aluminum in Fm-3m, (111) cleavage with H occupying interstitial sites on the fracture plane, Γ_H = 1.61 nm⁻² (1 per 9 primitive 2D cells), cell charge q = 0, cleaved between atomic planes spaced by 2.30 Å | r²SCAN+rVV10 on r²SCAN geometries (remark: not checked against measurements) | relaxed cleavage energy (sum over both faces) 2.04 J/m2
silver in Fm-3m, brittle cleavage parallel to the (110) crystallographic plane, interlayer spacing 1.45 Å at the cleavage plane | PBEsol on rescaled r²SCAN geometries (remark: not checked against measurements) | relaxed work of separation W_sep in the 1×1 surface cell (both surfaces combined) 2.38 J/m2 | unrelaxed work of separation (both surfaces combined) 2.44 J/m2 | rigid-block cohesive strength estimated at the separation of maximum traction in r2SCAN 14.4 GPa
gold in Fm-3m, brittle cleavage along a (111) sheet of In solutes occupying Au lattice sites, Γ_In = 3.39 nm⁻² (1 per 4 primitive 2D cells), cell charge q = 0, cleaved between atomic planes spaced by 2.38 Å | PBEsol on rescaled r²SCAN geometries (remark: not checked against measurements) | relaxed cleavage energy (sum over both faces) 1.69 J/m2
copper in Fm-3m, brittle cleavage along a (111) sheet of V solutes occupying Cu lattice sites, Γ_V = 4.52 nm⁻² (1 per 4 primitive 2D cells), cell charge q = 0, cleaved between atomic planes spaced by 2.06 Å | RPBE on rescaled r²SCAN geometries (remark: not checked against measurements) | relaxed cleavage energy (sum over both faces) 2.40 J/m2